compound	symmetry	case	theory	result	measured
(001)-oriented GaCo8 surface	I4/mmm, #139	5.2-Å-thick slab	PET-OMat-S (machine-learned potential)	E_surf 2.4 J/m²	-
PbSe	P63/mmc	-	DFT-r2SCAN	G_VRH 24.95 GPa; polycrystalline Young's modulus (Hill) 64.20 GPa; C11 68.78 GPa; C12 34.26 GPa; C13 38.74 GPa; C33 98.30 GPa	PbSe (Fm-3m): Young's modulus 64.3 GPa (polycrystal, resonant ultrasound spectroscopy); PbSe (clausthalite, Fm-3m): shear modulus 25.9 GPa
Hf3Nb3CoSb2	P-62m	-	DFT-HSE06	N(E) within ~0.4 eV of EF 0.314 states/eV per atom	-
Ta2WB2	P4/mbm	(100) surface, 15.2 Å film	DFT-r2SCAN	mean distance to the closest neighbouring atom 2.191 angstrom; vertical distance between the film's topmost and bottommost nuclei 14.03 angstrom; minimum distance between any two atoms 1.807 angstrom	-
VP4	-	(001) film, about 8 Å thick, with As for the outermost P	DFT-PBEsol	mean distance to the closest neighbouring atom 2.228 angstrom; thickness excluding van der Waals radii 6.929 angstrom; nearest-neighbour distance from a substitution site to the rest of the slab 2.322 angstrom	-
TiHf2GeO8	P2/m, #10	point defect Nb_Hf, 1 out of 4	r2SCAN+D3(BJ)	max. atomic spin moment ms 0.336 μ_B	-
(110)-oriented Au5ScY4 surface	P4/mmm, #123	4.9-Å-thick slab	DFT-PBEsol	E_vac − EF 3.4 eV	-
Sr4PbSe5	I4/m	(100) surface, 19.6 Å film	DFT-PBEsol	VBM depth below vacuum 4.3 eV	-